- L11 CuNi (space group R-3m, no. 166): MEAM (force field) volume per atom 11.3 Å³ per atom